Simulation summary

[rev-vdW-DF2] H adatom on Ir(111) already carrying 7.8 Si atoms/nm², slab area 1.03 × 10⁻¹⁴ cm² per cell (remark: this method missed its lab check on clean surfaces): ΔEf (vs. H2(g)) = -0.45 eV, change in E_ads with respect to the pristine surface (positive = less strongly bound) = 0.05 eV
[rev-vdW-DF2] CH2C(O)CHC(C)O adsorbate on Ru(0001) (remark: this method missed its lab check): ΔE_form with CH4, H2O and H2 gases as the energy reference = 5.11 eV
[DD-PBE0] oxygen interstitial defect in amorphous In-Ga-Zn oxide of metal composition In:Ga:Zn = 3:2:1, at a site where it rests at charge 0 as a peroxide ion, with O bonded to In at 2.35 Å, In at 2.38 Å, In at 2.44 Å, and O bonded to In at 2.13 Å, In at 2.17 Å, In at 2.43 Å, Fermi level at the conduction band minimum, against ½O2 (remark: a learned potential made the glass; not checked against measurements, and a related check on crystals missed; a single hole may be bound too weakly; one site in one model): E^f (q = -1) = -0.21 eV
[RPBE//rev-vdW-DF2] Zr(CH3NCH2)(N(CH3)2)3 adsorbed on Si-terminated ZrSi2(021) (axes c < a < b) (remark: the same calculation in rev-vdW-DF2 missed its lab check): formation energy taking Zr(s), CH4(g), NH3(g) and H2(g) as the reference states = 7.84 eV
[RPBE//rev-vdW-DF2] SiFN(CH3)2 adsorbate on IrSi(011) with Si termination, indexed with axes b < a < c (remark: the same calculation in rev-vdW-DF2 missed its lab check): formation energy with gas-phase CH4, NH3, SiH4, HF and H2 molecules as reference = -0.49 eV
[RPBE//rev-vdW-DF2] CH2CHC* on Al-terminated Al3Ti(110) (remark: the same calculation in rev-vdW-DF2 missed its lab check): ΔEf [CH4(g)/H2(g) reference] = 4.29 eV
[optB88-vdW//rev-vdW-DF2] TiNF3(ads) on TiN(100) with N/Ti termination (remark: the same calculation in rev-vdW-DF2 missed its lab check): formation energy taking Ti(s), HF(g), NH3(g) and H2(g) as the reference states = -7.19 eV
[RPBE//rev-vdW-DF2] SiH3SiH2SiH2* on Si-terminated Mo3Si(110) (remark: the same calculation in rev-vdW-DF2 missed its lab check; an adsorbate has partly split): ΔEf [SiH4(g)/H2(g) reference] = -0.87 eV